First-principles data

[r2SCAN] AlB2 (P6/mmm), wavelength: 215, thickness: 10: polarised reflectance contrast ΔR at 215 nm = 20 points